DFT results

Ta3Ru2Ti [P4/mmm]; PBEsol; phonon-limited resistivity at 300 K: 38 μΩ cm
tetragonal Hf$_{2}$ZrTiN$_{4}$ [I4/mmm, tetragonal]; PBEsol; phonon-limited resistivity at 300 K: 18 μΩ cm